Computed values

DFT (PBE) predicts that Sr2RuNbO6 [I4/m, #87] ((001)-plane biaxial strain: -1.5%) has a lattice constant a of 5.561 Å, a c-axis lattice parameter of 8.134 Å, a density of 6.141 g/cm^3, an avg. NN distance r_NN of 2.116 Å, a shortest Ru nearest-neighbour distance of 2.004 Å and a distance from Ru to its farthest first-shell neighbor of 2.053 Å. rev-vdW-DF2 predicts that Ge2SSe [Pmn21] has a lattice constant a of 3.786 Å, a b lattice parameter of 10.77 Å, a c-axis lattice parameter of 4.354 Å, a density of 4.797 g/cm^3 and an avg. NN distance r_NN of 2.515 Å. DFT (PBE) gives LaBiAl2O6 [R32, #155] a lattice constant a of 5.414 Å, a c-axis lattice parameter of 13.15 Å, a density of 7.430 g/cm^3 and an avg. NN distance r_NN of 2.028 Å. DFT-LDA predicts that Mg5ZnO6 [P-3m1] has a lattice constant a of 2.953 Å, a c-axis lattice parameter of 14.44 Å, a density of 4.310 g/cm^3 and an avg. NN distance r_NN of 2.082 Å. DFT (PBE) gives tetragonal K2SnBr6 [P4/mnc] a lattice constant a of 7.551 Å, a c-axis lattice parameter of 11.21 Å, a density of 3.514 g/cm^3, an avg. NN distance r_NN of 2.842 Å, a shortest K nearest-neighbour distance of 3.503 Å and a distance from K to its farthest first-shell neighbor of 3.778 Å. In the lab, K2SnBr6 (phase not stated) shows a density of 3.783 g/cm³. DFT (PBEsol) gives HfW2Mo3N6 [P-3m1] (at 2 GPa) a lattice constant a of 2.854 Å, a c-axis lattice parameter of 17.13 Å, a density of 12.62 g/cm^3, an avg. NN distance r_NN of 2.166 Å, a shortest Mo nearest-neighbour distance of 2.154 Å and a distance from Mo to its farthest first-shell neighbor of 2.191 Å. DFT (PBE) predicts that SiO2 [P6222] (+1.2% biaxial strain in the (0001) plane) has a lattice constant a of 5.169 Å, a c-axis lattice parameter of 5.507 Å, a density of 2.349 g/cm^3, an avg. NN distance r_NN of 1.626 Å, a shortest O nearest-neighbour distance of 1.626 Å and a distance from O to its farthest first-shell neighbor of 1.626 Å. As measured, unstrained SiO2 (high-quartz, P6222) has a = 5.038, c = 5.46 Å. As measured, unstrained SiO2 (β-quartz, P6222) has a density of 2.53 g/cm³ (high-temperature form). DFT (PBEsol) predicts that Sr2TiRuO6 [I4/m, #87] has a lattice constant a of 5.505 Å, a c-axis lattice parameter of 7.820 Å, a density of 5.889 g/cm^3, an avg. NN distance r_NN of 2.087 Å, a shortest O nearest-neighbour distance of 1.944 Å and a distance from O to its farthest first-shell neighbor of 1.964 Å. DFT (PBE) gives ordered CsPbCl1.5Br1.5 [P-4m2, #115] ((001)-plane biaxial strain: +1%) a lattice constant a of 5.937 Å, a c-axis lattice parameter of 11.70 Å, a density of 4.134 g/cm^3, an avg. NN distance r_NN of 3.166 Å, a shortest Cl nearest-neighbour distance of 2.834 Å and a distance from Cl to its farthest first-shell neighbor of 2.969 Å. DFT (PBE) gives CrCoNi2B4 [Pm, #6] ((001)-plane biaxial strain: -1.5%) a lattice constant a of 3.970 Å, a b lattice parameter of 2.949 Å, a c-axis lattice parameter of 5.471 Å, a density of 7.041 g/cm^3, an avg. NN distance r_NN of 1.950 Å and a shortest Cr nearest-neighbour distance of 2.131 Å. DFT (r2SCAN) gives ZrNbTi2Si4 [Pmmm, #47] (pressure: 2.5 GPa) a lattice constant a of 3.646 Å, a b lattice parameter of 4.472 Å, a c-axis lattice parameter of 7.569 Å, a density of 5.277 g/cm^3, an avg. NN distance r_NN of 2.597 Å and an average of the 12 shortest interatomic distances from the Zr site of 2.854 Å. PBE+D3(BJ) gives ordered GaSe0.5S0.5 [P-6m2, #187] (ε_[1-100] = -2%, uniaxial) a lattice constant a of 3.642 Å, a c-axis lattice parameter of 15.77 Å, a density of 4.535 g/cm^3, an avg. NN distance r_NN of 2.404 Å, a shortest S nearest-neighbour distance of 2.363 Å and a distance from S to its farthest first-shell neighbor of 2.377 Å. DFT (PBEsol) predicts that CoNi3 [Cmmm, #65] ((001)-plane biaxial strain: +1%) has a lattice constant a of 4.942 Å, a b lattice parameter of 7.029 Å, a c-axis lattice parameter of 2.423 Å, a density of 9.271 g/cm^3, an avg. NN distance r_NN of 2.423 Å and a shortest Co nearest-neighbour distance of 2.423 Å. DFT (PBEsol) predicts that InGaSb2 [P3m1] has a lattice constant a of 4.443 Å, a c-axis lattice parameter of 7.339 Å, a density of 5.667 g/cm^3, an avg. NN distance r_NN of 2.694 Å, a shortest In nearest-neighbour distance of 2.768 Å and a distance from In to its farthest first-shell neighbor of 2.813 Å. DFT (PBEsol) predicts that a two-dimensional structure of ordered PbS0.5Se0.5 has a lattice constant a of 4.249 Å, a b lattice parameter of 4.254 Å, an avg. NN distance r_NN of 2.721 Å and a thickness excluding van der Waals radii of 2.773 Å. DFT (PBEsol) gives gamma-Sn3N4 a lattice constant a of 9.044 Å, a density of 7.401 g/cm^3 and an avg. NN distance r_NN of 2.123 Å. In experiments on it, a = 9.037 Å (γ, spinel) and the density is 7.42 g/cm³ (γ, spinel). DFT (PBEsol) predicts that ordered InP0.25Sb0.75 [Cm, #8] has a lattice constant a of 14.91 Å, a b lattice parameter of 4.496 Å, a c-axis lattice parameter of 7.791 Å, a density of 5.527 g/cm^3, an avg. NN distance r_NN of 2.685 Å and a ∠(a, c) of the conventional cell of 100.1 deg. DFT (r2SCAN) predicts that TaWN2 [Pmm2, #25] has a lattice constant a of 2.881 Å, a b lattice parameter of 8.699 Å, a c-axis lattice parameter of 5.011 Å, a density of 15.58 g/cm^3, an avg. NN distance r_NN of 2.201 Å and a shortest W nearest-neighbour distance of 2.191 Å. DFT (r2SCAN) gives Mo2Nb2CN3 [I4/mmm, #139] (pressure: 10 GPa) a lattice constant a of 4.326 Å, a c-axis lattice parameter of 8.749 Å, a density of 8.757 g/cm^3, an avg. NN distance r_NN of 2.154 Å and an average of the 6 shortest interatomic distances from the Mo site of 2.171 Å. DFT (PBE) gives Sn7Si5 [P3m1, #156] a lattice constant a of 4.349 Å, a c-axis lattice parameter of 21.51 Å, a density of 4.578 g/cm^3, an avg. NN distance r_NN of 2.609 Å, a shortest Si nearest-neighbour distance of 2.369 Å and a distance from Si to its farthest first-shell neighbor of 2.653 Å. PBE+U predicts that Rb2NiZn3F10 [P-1, #2] has a lattice constant a of 6.371 Å, a b lattice parameter of 6.839 Å and a c-axis lattice parameter of 7.294 Å. DFT (PBE) gives Zr2CN [R-3m, #166] ((0001)-plane biaxial strain: +1%) a lattice constant a of 3.324 Å, a c-axis lattice parameter of 16.05 Å, a density of 6.762 g/cm^3, an avg. NN distance r_NN of 2.336 Å, a shortest Zr nearest-neighbour distance of 2.332 Å and a distance from Zr to its farthest first-shell neighbor of 2.347 Å. DFT (r2SCAN) predicts that Sr3ZrTi2O9 [Cmmm] (-0.75% biaxial strain in the (001) plane) has a lattice constant a of 5.594 Å, a b lattice parameter of 16.79 Å, a c-axis lattice parameter of 4.033 Å, a density of 5.207 g/cm^3, an avg. NN distance r_NN of 2.105 Å and a shortest Ti nearest-neighbour distance of 1.918 Å. DFT (PBEsol) gives ordered Cd0.5Zn0.5Te [P3m1, #156] a lattice constant a of 4.422 Å, a c-axis lattice parameter of 7.325 Å, a density of 5.798 g/cm^3 and an avg. NN distance r_NN of 2.679 Å.